BaMgZnS3 (Pmn21, orthorhombic) was studied in r2SCAN meta-GGA, where its volumetric mass density equals 3.50 g cm⁻³, its decomposition energy (negative if stable) equals 130 meV atom⁻¹ and its crystal binding energy relative to isolated atoms equals 3.92 eV/atom.
Within r²SCAN+D4, Sb5Te4 (P-3m1, trigonal) is found to have a photon-energy span of the hyperbolic band of 0.00 eV, a chroma C* of 1, a lightness index L* of 94, a redness (a*) of -1, a b* color value (+ yellow, − blue) of -1 and a lowest of the three principal plasma energies of 3.37 eV.
Bi8SiF6 (C2/c, monoclinic) (gap: HSE06, wavelength: 193, thickness: 500) was studied in r²SCAN with independent particles and HSE06's gap, where absorption reaches 1 per μm (remark: by direct transitions alone, 0.24 eV above the indirect gap), where its absorption onset (α = 1 μm⁻¹) equals 0.76 eV.
Tl2HgS2 (P-1, triclinic) was studied in HSE06 hybrid DFT, where its theoretical band-gap energy equals 0.95 eV.
PbGe2Te4 (R-3m, rhombohedral) was studied in r²SCAN, from the Fermi surface, where its r2SCAN mean plasma frequency ω_p equals 4.35 eV.
Within r²SCAN+rVV10, Cd3Ge2Te3Se2 (R3m, rhombohedral) is found to have a volumetric mass density of 5.85 g cm⁻³, a decomposition energy (negative if stable) of 42 meV atom⁻¹ and a crystal binding energy relative to isolated atoms of 2.88 eV/atom.
Ba2ZnN2 (I4/mmm, tetragonal) (temperature: 300) was studied in r2SCAN meta-GGA, where its r2SCAN-BTE phonon thermal conductivity at 300 K, maximised over all directions equals 3.22 W/m-K, its isotropic average of the lattice thermal conductivity tensor at 300 K without isotopic disorder (phonon Boltzmann equation, r2SCAN meta-GGA) equals 2.80 W/m-K, its Γ_4ph/Γ_total of heat-carrying phonons at 300 K (r2SCAN, BTE) equals 15.2 %, its Λ at κ_cum/κ_L = 0.5 (r2SCAN phonon BTE, 300 K) equals 7.7 nm, its lattice thermal conductivity κ_a at 300 K from r2SCAN BTE calculations equals 2.56 W/m-K and its κ_L along b at 300 K (r2SCAN, phonon BTE) equals 2.56 W/m-K.
SnTa2O6 (C2/c, monoclinic) was studied in HSE06 hybrid DFT, where its theoretical band-gap energy equals 3.06 eV.
NaMg2Bi2 (C2/m, monoclinic) (wavelength: 633, thickness: 10) was studied in r²SCAN+rVV10, where its polarization-dependent reflectance difference (633 nm) equals 49 points.
Within r²SCAN, from the elastic constants, RbBaSr3MgSbTe4 (P4/nmm) is found to have a polycrystalline longitudinal sound velocity of 3.30 km/s, a polycrystalline transverse sound velocity of 1.94 km/s and an elastic Debye temperature of 185 K.
The (112) surface of BaNi2P8 (Imm2, orthorhombic) (NM calculation) was studied in r2SCAN meta-GGA, where its E_surf equals 0.37 J/m2.
TlTbTe2 (R-3m, rhombohedral) was studied in a model fitted to full electron-phonon transport (PBEsol, on bands fitted to HSE06's), where its optimized power factor S²σ for electron doping (directional mean, model calibrated on full matrix elements) equals 21 μW/(cm K²).